Q: What does r²SCAN give for tetragonal Fe$_{2}$Co$_{5}$ intermetallic (I4/mmm, No. 139) (-1.5% (001) biaxial strain)?
A: The magnetization M is 2.07 Bohr magnetons per atom.